First-principles data

formula, symmetry, system, functional, remark, "formation energy relative to that of F's most stable site (extreme Cu-rich limit, where a native defect costs no energy) [eV]", "formation energy relative to that of F's most stable site (extreme Al-rich limit, where a native defect costs no energy) [eV]", formation energy relative to that of F's most stable site (chemical potentials midway between their two extremes) [eV]
CuAl, C2/m, "interstitial F next to a vacancy of Cu, vacancy on the 4i Cu site whose nearest neighbor is Al at 2.49 Å, cell with β = 125°", RPBE, not checked against measurements; a lower pair with a displaced host atom isn't counted, 0.15, 0.15, 0.15